DFT results

With r2SCAN+rVV10, we obtain for the reaction Al-O + H2 → Al-H + H-O of one molecule with one Al-O bond in Zr2Al2O7 (amorphous) (at one 1.81 Å bond picked for a low product, with the attacked Al bonded to 5 O, and the leaving O to 2 Al and 1 Zr at angles of 104° and 136° to the bond, at the transition state) (remark: a learned potential made the glass; the attacked bond doesn't fully break) a Bader charge on Al at the site of attack of 2.48 e, an AIM charge on the departing oxygen atom of -1.40 e, a Bader charge of the molecule's attacking hydrogen of -0.51 e and an AIM charge on the hydrogen atom being transferred of 0.36 e.